First-principles data

- AsCNb2 MAX phase [P6_3/mmc, No. 194]: MACE-MPA-0 (machine-learned potential) volume 14.6 Å³ per atom
- double perovskite La2LiO6Ru: PBE net magnetic moment μ 0.30 μB per atom
- Al2AsSb [P-4m2, No. 115]: PBEsol volumetric mass density 4.018 g/cm³, average nearest-neighbor distance ⟨dNN⟩ 2.532 Å, cell length a 4.183 Å, lattice parameter c 5.922 Å, mean As-site bond distance (CN = 4) 2.500 Å
- open-framework Si (Si24), at 6 gigapascals: GLLB-SC CBM effective mass 0.30 m₀ [expt.: Si (phase not stated) at ambient pressure: electron mass = 0.19 m_e (light electrons (smaller of two masses))]
- S3Sm2 [Pnma, No. 62]: HSEsol net magnetic moment μ 2.00 μB per atom
- GeS2 [P4_2/nmc, No. 137]: PBE+D3(BJ) (remark: doubtful) average electronic part of the relative permittivity 6.510, isotropically averaged refractive index n(λ → ∞) 2.551 [expt.: GeS2 (amorphous): refractive index = 2.2 (at 589 nm)]
- CoMn2NiSb2 [R3m, No. 160], at 3 gigapascals: PW91 net magnetic moment μ 1.17 μB per atom
- AlInP2 [P-4m2, No. 115]: revTPSS CBM effective mass 0.32 m₀
- AsGa: PBE VRH shear modulus G 40.63 GPa, VRH Young's modulus 99.61 GPa, elastic stiffness constant C11 98.94 GPa, elastic stiffness constant C12 41.34 GPa, elastic stiffness constant C44 51.17 GPa [expt.: shear modulus = 46.6 GPa, Young's modulus = 123 GPa, C11 = 119 GPa (zincblende, 300 K, recommended value), C12 = 53.8 GPa (zinc blende, 300 K), C44 = 59.52 GPa (single crystal, 298 K)]
- Al2PbZr [Pmm2, No. 25]: PBE (remark: doubtful) average electron speed at the Fermi level 4.711 10⁵ m/s
- Nb2SeTe3 [P3m1, No. 156]: PBE+rVV10L volume 25.8 Å³ per atom
- La4N3F3 [P2/m]: r²SCAN lowest zone-center optical phonon frequency (negative if imaginary) -75.78 cm-1